IrCo$_2$ (001) surface (space group C2/m, No. 12), 5.8 Å thin film by GAM => computed band gap 0.00 eV
LaPdIn$_4$Ga$_2$ (space group P4/mmm, No. 123), neutral C$_{\mathrm{i}}$ center, 32-atom simulation cell by DFT (r2SCAN) => largest shift of a host atom 0.284 Å
Cu$_2$SiSe$_4$ (space group I$\bar{4}$2m, No. 121), S$_{\mathrm{Se}}$ center, substitution level 1/20 by DFT (r2SCAN) => substitution energy -0.28 eV
calcium hexafluorotitanate (100) surface (space group C2/m, No. 12), 4.1 Å thin film by hybrid DFT (HSE06) => computed band gap 6.85 eV
Co$_6$Al$_5$Ge (010) surface (space group Cmmm, No. 65), 6.0 Å thin film by BEEF-vdW => density of states within about 0.2 eV of the Fermi level 0.731 states/eV per atom, largest spin moment on one atom 0.000 μB
Zr$_3$Ni$_4$Sb$_2$As$_2$ (space group Fmm2, No. 42), neutral V$_{\mathrm{As}}$ center, 33-atom simulation cell by hybrid DFT (HSE06) (remark: doubtful: the moment doesn't fit the electron count, so bands are partly filled on this k-mesh) => computed widest gap near the Fermi level 0.418 eV, computed gap between filled and empty levels 0.000 eV, net spin moment of the cell 0.750 μB, largest spin moment on one atom 0.098 μB
YRu$_4$Sn$_6$ (space group I$\bar{4}$2m, No. 121) by r2SCAN+SOC => density of states within about 0.4 eV of the Fermi level 0.551 states/eV per atom
YbFe$_2$Ge$_2$ (100) surface (space group I4/mmm, No. 139), 3.9 Å thin film by HISS (remark: doubtful: it includes the strain energy of another functional's geometry) => surface energy 1.11 J/m2
BaSrSnS$_4$ (space group P2$_1$/m, No. 11) by hybrid DFT (HSE06) => mean distance from Sn to its 4 nearest neighbours 2.373 Å
AlPtPd2 (space group C2/m) by DFT (PBEsol) => computed band gap 0.00 eV
InGaN2 (space group Pm), Zn substituting for In (site 2 of 3), 1 in 6 by PET-MAD-S 1.6 (machine-learned potential) => substitution energy 0.90 eV
Li$_2$Ba$_2$SbBi (11$\bar{2}$0) surface (space group P$\bar{6}$m2, No. 187), 12.3 Å thin film by hybrid DFT (HSE06) => computed band gap 0.97 eV
Rh$_2$ZnIn$_5$ (space group P4$_2$/m, No. 84), neutral V$_{\mathrm{In}}$ center (2-fold site), relative to the pure elements, supercell of 32 atoms by DFT (r2SCAN) => formation energy 1.35 eV
magnesium telluride (space group R3m, No. 160) by DFT (r2SCAN) => lattice constant a 4.576 Å, lattice constant c 33.56 Å
TlIn2N3O6 (space group C2) by MACE-MPA-0 (machine-learned potential) (remark: doubtful: it relaxed to a cell whose proportions differ from the given one's by over 8%) => shear modulus (Hill average) 4.18 GPa, Young's modulus (Hill average) 10.62 GPa, highest zone-centre vibration of the computed cell 1241 cm⁻¹, Poisson's ratio (Hill average) 0.271, longitudinal speed of sound in a polycrystal 1.726 km/s, transverse speed of sound in a polycrystal 0.967 km/s
HfZrCrMn$_3$ (space group R3m, No. 160) by DFT (PBEsol) => magnetic moment 0.32 μB/atom
Mg2PtPd3 (space group Cmmm), neutral Pd vacancy (next to 4 Mg, 4 Pd and 4 Pt), 36-atom cell by DFT (r2SCAN) => density of states within about 0.4 eV of the Fermi level 0.453 states/eV per atom
BaCaLaNbO6 (space group Cm) by SevenNet-0+D3(BJ) (machine-learned potential) => volume 15.3 Å³/atom
β-cobalt pyroarsenate (110) surface, 14.9 Å thin film by hybrid DFT (HSE06) => computed band gap 3.68 eV
Nb$_6$Si$_5$ (space group C2/c, No. 15), Ta$_{\mathrm{Nb}}$ center (8-fold site), substitution level 1/24 by hybrid DFT (HSE06) => density of states within about 0.4 eV of the Fermi level 0.403 states/eV per atom
K$_2$HF (space group R$\bar{3}$m, No. 166) by SevenNet-0 (machine-learned potential) => volume 21.2 Å³/atom
LaZnAs$_2$, (100) thin film, slab thickness of about 8 Å, indexed in the ordered cell, Zn atoms nearest the surface replaced with Mg by mBEEF => work function 3.88 eV
magnesium germanium phosphide (space group P$\bar{4}$m2, No. 115), Se$_{\mathrm{P}}$ center, substitution level 1/16 by hybrid DFT (HSE06) => computed widest gap near the Fermi level 0.561 eV, computed gap between filled and empty levels 0.000 eV [experiment: undoped MgGeP2 (sphalerite, F-43m): band gap = 2.0 eV]
Mg$_2$Zn$_2$Se$_3$Te (010) surface (space group Cm, No. 8), 4.2 Å thin film by MS1 => electron affinity 2.93 eV
simple hexagonal graphite (carbon), N$_{\mathrm{C}}$ center, substitution level 1/36 by DFT (r2SCAN) (remark: doubtful: it includes the strain energy of another functional's geometry) => substitution energy 1.01 eV
W2VSnS8 (space group Imm2), neutral S vacancy (site 4 of 4), 24-atom cell by vdW-DF-cx => density of states within about 0.4 eV of the Fermi level 0.174 states/eV per atom, spin polarisation near the Fermi level 40.34 %, net spin moment of the cell 1.734 μB, largest spin moment on one atom 1.069 μB
Ir2O2F3 (space group C2/c) by SevenNet-0 (machine-learned potential) => lowest optical phonon at the zone centre (negative if imaginary) 78.70 cm⁻¹
alpha-SnO (space group P4/nmm), Si substituting for Sn, 1 in 16 by rev-vdW-DF2 => substitution energy 0.16 eV
ZrTiCSe (space group P$\bar{6}$m2, No. 187) by DFT (PBEsol) => density of states within about 0.4 eV of the Fermi level 0.274 states/eV per atom
Y$_2$Pt$_2$Sn (space group P4/mbm, No. 127) by DFT (r2SCAN) => formation energy -1.23 eV/atom
YAg2GaAl (space group P4/nmm) by DFT (PBEsol) => lowest optical phonon at the zone centre (negative if imaginary) 58.07 cm⁻¹
Hf4IrAu (space group P4/mmm), (110) surface, 9.1 Å film by DFT-LDA (remark: doubtful: it includes the strain energy of another functional's geometry) => surface energy 2.31 J/m2